Simulation summary

| Compound | Space group | Case | Method | Remark | Result |
|---|---|---|---|---|---|
| gaseous MoCl4(OH) | - | - | PBE0-D3(BJ) | - | μ 1.31 D; highest occupied molecular orbital (HOMO) energy -7.65 eV; calculated HOMO/LUMO gap, ΔEH-L 2.53 eV; zero point energy 50.9 kJ/mol; standard absolute molar entropy, 298 K 414 J/(mol K); harmonic ν̃ of the most intense IR band 710 cm-1 |
| gas-phase reaction Zr(MeCp)2Me(OMe) → Zr(MeCp)2Me + OMe | - | - | a collision-limit estimate on r2SCAN-D4//PBE0-D3(BJ) | not checked against measurements | common logarithm of an upper bound on the high-pressure-limit rate constant in s⁻¹ at 200 °C -25.3; common logarithm of an upper bound on the high-pressure-limit rate constant in s⁻¹ at 300 °C -17.5; common logarithm of an upper bound on the high-pressure-limit rate constant in s⁻¹ at 400 °C -12.0 |
| H/Si(110) (H-capped everywhere but the reacting site) | - | band of the Si-H stretch of SiH bonded to three Si (one mode per cell) at the reacting site after the step SiH3* → SiH* + H2(g) (at two bonded surface atoms (Ge-SiH3 and Ge-H)), supercell cross-section 1.3 nm² | DFT (PBEsol) | the product may have lower forms | average length of the stretching bonds 1.507 Å |
| gas-phase reaction InEt3 + HF → InEt2F + C2H6 | - | - | PBE0-D3(BJ) | not checked against measurements; the reactants first form a complex; the barrier from the reactants' complex may be much higher | ΔH^‡ at 298 K for one step, referenced to isolated reactants -9.8 kJ/mol; entropy of activation at 298 K and 1 bar (elementary step, from separated reactants) -148 J/(mol K) |
| zinc-blende GaAs | F-43m | Ga on As's site, charge -1, spin 1/2, about C3v symmetry, nucleus: As with 4 Ga at 2.44 to 2.48 Å, 3.95 Å from the atom with the most spin, mean of 3 alike | DD-PBE0 on HSE06 geometries | - | CQ(⁷⁵As) -15.6 MHz; atomic spin population (Voronoi partitioning) 0.036 electrons |
| amorphous indium-gallium oxide (1:2 In:Ga) | - | In atom (bonded to 6 O; 3.71 Å from the defect) at interstitial H (charge -1; as a hydroxyl; nearest metals Ga at 2.4 Å, In at 2.5 Å, In at 2.8 Å, Ga at 2.9 Å and Ga at 3.0 Å) | HSE06 on r2SCAN geometries | such values missed their lab check, which had only other elements; a learned potential made the glass; it may ionize in a larger cell; metals trap two of the electrons, and in HSE06 such forms are almost never as stable as charge +1 | ¹¹⁵In nuclear quadrupole coupling constant (C_Q) 172 MHz |
| O vacancy near the amorphous HfO2/amorphous SiO2 interface | - | 5.4 Å into the amorphous SiO2 from interface 1, total charge 0, reaction: Si-Si + H2 → Si-H + H-Si | r2SCAN + harmonic transition-state theory | one path at one site in one model; only H's modes are counted; no tunnelling; not checked against measurements | forward-rate isotope ratio, H over D, at T = 125 °C 1.4; forward-rate isotope ratio, H over D, at T = 400 °C 1.7 |
| cubic Y2O3 | Ia-3 | Cu interstitial | r2SCAN meta-GGA | the guest may have taken a host atom's site | QTAIM charge of the Cu atom with the defect in the -1 charge state -0.48 e |
| gaseous NbO(NH2) | - | name: amidooxoniobium | ωB97X-D3(BJ) | - | internuclear separation R(Nb–O) 1.690 Å; internuclear separation R(Nb–N) 1.988 Å; N–Nb–O angle 115 ° |
| amorphous Si3N4, surface groups: 4.3 NH2/nm² + 4.3 NH/nm² | - | reaction N-H* + WCl5 → N-WCl4* + HCl at a full inhibitor layer of acetic acid (bound by AcOH + NH2* → C2H3O2* + NH3; 4.3 per nm²), less one molecule per cell,, simulation cell cross-section 1.16 nm² | rev-vdW-DF2//r2SCAN+rVV10 | not checked against measurements; an unconfirmed saddle; its edge-sharing tetrahedra may be unusually reactive; one patch of a glass that a learned potential made; the slab has a lower form | ETS relative to the separated reactants 0.37 eV; ETS − EIS, with the adsorbed state as initial state (IS) 1.48 eV; inhibitor-induced shift in transition-state energy (inhibited minus uninhibited surface, each at its best site) 1.68 eV |
| gas-phase reaction Hf(MeCp)2(CH3)2 + Si(NH2)4 → Hf(MeCp)2(CH3)(NH2) + Si(CH3)(NH2)3 | - | second reactant: a molecular model of an amino group; surface modeled: silicon nitride | PW6B95-D3(BJ)//ωB97X-D3(BJ) | not checked against measurements | enthalpy change from reactants to products at 298 K -33.3 kJ/mol |
| electron-induced dipolar dissociation of gaseous WF3(NH2) into F⁻ and WF2(NH2)⁺ | - | - | B2GP-PLYP-D3(BJ)//ωB97X-D3(BJ) | not checked against measurements; a ground state's spin is unsure | thermochemical threshold at 0 K 9.62 eV |
| α-cristobalite SiO2(101) with 4.9 single silanols per nm² | - | I atom (in H2HfI2N; bonded to Hf; one of 2 alike) of the adsorbed product of the step O-HfI3* + NH3 → O-HfI2(NH2)* + HI (earlier: HfI4 binds at O-H and loses I as HI), coverage 0.61 per nm² | PBEsol ΔSCF on r2SCAN+rVV10 geometries | not checked against measurements; the product may have lower forms | ΔEB(I 3d5/2) relative to Hf-bonded I in HfI4 gas -0.97 eV |
| an extra Bi atom in amorphous Ta2N | - | relaxed from the largest voids, mean over sites | RPBE on r2SCAN geometries | the same calculation in r2SCAN missed its lab check; a learned potential made the glass; the glass settled further at some sites; single hops understate the barrier to diffusion | min Em (single hop) 2.54 eV; saddle-point energy of the lowest-barrier hop relative to bulk Bi 3.70 eV |
| Al2 Cu1 | I4/mcm | freestanding [110]-oriented nanowire, 1.35 nm in diameter,, 84-atom Al56Cu28 repeat unit, axial transport at 300 K | PBEsol on rescaled r2SCAN geometries | not checked against measurements; the k-mesh may miscount a channel | ballistic Landauer conductance 8.04 G₀; ballistic conductance normalised to cross-sectional area 0.436 ×10¹⁵ S/m²; Sharvin conductance per unit area relative to the bulk value 0.486; conductivity ratio σ/σ_bulk assuming equal, constant relaxation times 0.189 |
| H interstitial near the interfaces of HfO2 on SiO2 on Si(110) | - | 2.7 Å into the amorphous SiO2 from interface 4, the lower (110) face of Si against SiO2, bonded to 1 O at charge +1, bonded to 1 H at charge -1 | HSE06 hybrid DFT | one site in one model; the defect moves or rebonds away from this site; this method missed its lab check | isotropic Si-29 hyperfine coupling constant of the atom with the largest spin density, charge state 0 -240.6 MHz |
| C on the Si site at the (103)[010] symmetric tilt grain boundary in C11b WSi2 | - | one solute per 1.00 nm² of boundary area | DFT (PBEsol) | not checked against measurements | Rice-Wang change in cleavage work per impurity atom (negative when embrittling), impurity left in place on cleavage -0.70 eV |
| gas-phase dissociative electron attachment e⁻ + Me2SO → CH3S(O)CH2⁻ + H | - | parent molecule: dimethyl sulfoxide | CCSD(T)//ωB97X-D3(BJ) | not checked against measurements | thermochemical threshold at 0 K 2.64 eV |
| gas-phase ion-pair formation e⁻ + MoCp(OH) → MoCp⁺ + OH⁻ + e⁻ | - | - | r2SCAN-D4//ωB97X-D3(BJ) | not checked against measurements | thermochemical threshold at 0 K 9.54 eV |
| Ru interstitial in a-La2Si2O7 | - | εF = Eg/2, referenced to the VBM | HSE06 on r2SCAN geometries | not checked against measurements; a learned potential made the glass | thermodynamically stable charge state 2 e |
| splitting of surface-bound MoO(NH)(OH)Cl2 into surface-bound Mo(NH)(OH)Cl2 and one oxygen adatom on the (001) face of beta-Mo2N terminated by molybdenum and nitrogen | - | - | r2SCAN+rVV10//rev-vdW-DF2 | this method puts whole depositions too far uphill; the program warned about an electronic state | ΔE_rxn (species adsorbed separately) -0.08 eV |
| Ni1 Si1 | Pnma | freestanding 0.77-nm-thick (100)-oriented thin film, atomic layers: 12, termination: Si on Ni (both surfaces), as-cut outer layer spacing: 0.87 Å, adsorbate: H (ordered, top surface), coverage: 5.4 atoms/nm², temperature: 300 K, current direction: [001] | r2SCAN meta-GGA | not checked against measurements | ballistic conductance per unit width 4.69 G₀/nm; ballistic conductance normalised to cross-sectional area 0.473 ×10¹⁵ S/m²; Sharvin conductance per unit area relative to the bulk value 0.942; conductivity ratio σ/σ_bulk assuming equal, constant relaxation times 0.332; ballistic conductance ratio G/G_clean (same crystallographic direction) 1.18 |
| metal-insulator-metal stack (amorphous Al2O3, TiN(001) electrodes, O excess of 5.2 atoms/nm²) | - | O atom (bonded to 1 Ti at 1.79 Å and 2 Al at 1.93 to 1.97 Å; 3.0 Å from the defect's centre; 1.9 Å into the amorphous Al2O3 from the electrode's outer plane) at O on N's site (in the electrode's outer plane) in a stack | r2SCAN ΔSCF | atoms' shifts narrowly missed their lab check; one small model of the interface; the stack has a lower, rebuilt form; the shift's zero is unsure by a few tenths of an eV | ΔEB(O 1s) relative to the mean EB 3 to 5.5 Å from the metal in amorphous Al2O3 without the defect -0.69 eV |
| HfO2 | Pca21 | Er on Hf's site | HSE06 hybrid DFT | not checked against measurements | q_max (stable charge states) 1 e; minimum stable charge q_min -1 e |